Simulation summary

[PW6B95-D3(BJ)//ωB97X-D3(BJ)] reactant-side complex (gas-phase protolysis, IrCl3 + N2H4 → Ir(NH2NH)Cl2 + HCl), triplet (remark: not checked against measurements; a run didn't converge; strong spin-orbit coupling is left out): enthalpy relative to the separated reactants at 298 K = -173.5 kJ mol⁻¹
[DD-PBE0 on r2SCAN geometries] Co interstitial in a-Zr2Al2O7, charge -1, Fermi level at mid-gap, mean over cells' lowest sites (remark: not checked against measurements; a learned potential made the glass; an electronic state is unsure; this method may prefer other sites): solution energy with a gas-phase Co atom as reference = 0.78 eV
[r2SCAN molecular dynamics] dimerized Si(100) (2×1) with a single Cl chemisorbed on every dimer atom, one impact of a neutral 50 eV Ar atom, incident at 55° from the normal, on a line that passes 0.91 Å from Cl 1.9 Å above the top and 1.65 Å from Si 1.2 Å below the top, slab at 0 K, depths below the host's highest atom, negative above it (remark: one trajectory, not a mean): lattice kinetic energy of the slab at time 25.9 fs = 0.01 eV, lattice kinetic energy of the slab at time 30.2 fs = 0.18 eV, lattice kinetic energy of the slab at time 37 fs = 7.00 eV, lattice kinetic energy of the slab at time 70.9 fs = 17.28 eV, lattice kinetic energy of the slab at time 131.6 fs = 15.99 eV, lattice kinetic energy of the slab at time 210.2 fs = 15.22 eV
[transition-state theory on r2SCAN+rVV10] bare a-HfO2, ligand transfer O* + CF4 → O-CF3* + F*, which hands F to a top Hf atom (originally bonded to 5 O), 1.19 nm² cell (remark: not checked against measurements; a lower path may exist; one patch of a glass that a learned potential made): common logarithm of the reaction frequency per free site in s⁻¹ at 150 °C, gas supplied at 1 Torr = -12.3, common logarithm of the reaction frequency per free site in s⁻¹ at 250 °C, gas supplied at 1 Torr = -9.5, common logarithm of the reaction frequency per free site in s⁻¹ at 350 °C, gas supplied at 1 Torr = -7.6, log10 of the unimolecular rate constant in s⁻¹ at 150 °C, adsorbed state to transition state = -7.3, log10 of the unimolecular rate constant in s⁻¹ at 250 °C, adsorbed state to transition state = -3.6, log10 of the unimolecular rate constant in s⁻¹ at 350 °C, adsorbed state to transition state = -1.0
[LAK with a full core hole on r2SCAN geometries] InGaZnO4 in a low-density amorphous state at 4.75 g/cm³, O atom (of a hydroxyl; neighbours Zn at 1.91 Å (which has 3 O), Ga at 1.95 Å (4 O); H at 0.972 Å; 0.97 Å from the defect) at interstitial H (charge +1; as a hydroxyl; nearest metals Zn at 2.4 Å, Ga at 2.5 Å, Zn at 2.7 Å, Zn at 3.3 Å and Zn at 3.3 Å), 1 eV broadening, energy scale calibrated to ZnO's measured peak (remark: such values missed their lab check; a learned potential made the glass; includes a lasting rearrangement of the glass): oxygen K-edge XAS onset (0.25 Mb cross-section threshold) = 533.58 eV, center of mass of the O K-edge XAS spectrum between 528 and 548 eV = 539.24 eV, O K-edge XAS peak position (1st of 2 peaks) = 536.5 eV, photon energy of O K-edge absorption peak 2 of 2 = 544.6 eV
[r2SCAN+rVV10] Ge(110) with a full layer of H, one on each top Ge atom, etch step Cl2(g) → Cl (on a further H) + Cl (on the site's own Ge and its neighbour Ge), with the surface's Ge-Ge (the named bond) and Ge-Ge and Ge-H parted, which frees HCl (the first reaction of Cl2 near the Ge-Ge back bond of (*Ge)(*GeH)GeCl2; once the site has reacted with 1 HCl), 1.36 nm² cell (remark: not checked against measurements): energy of adsorption before the reaction step (negative if bound) = -0.30 eV, energy change from the separated reactants to the product = -1.32 eV
[PBEsol] Ag [Fm-3m], interstitial C at the 1/2⟨110⟩ edge dislocation, Burgers vector 1/2⟨110⟩, line along ⟨112⟩, glide plane (111), one defect per 9.9 Å of line: distance between C and its closest neighboring atom at the core = 2.12 Å, net charge of C at the dislocation core from Löwdin population analysis = -1.22 e, separation between the most favourable binding site and the centre of the dislocation core = 5.3 Å, excess Voronoi volume of its most stable site in the clean dislocation core = 4.3 %
[RPBE at r2SCAN's lattice] α-GaN, iron replacing gallium complexed with phosphorus replacing nitrogen, charge -1, Cs symmetry, local vibrational mode: the 2nd highest of 3, in a phonon gap (remark: its lab check passed, but had no case like this): wave number within the harmonic approximation = 454 cm⁻¹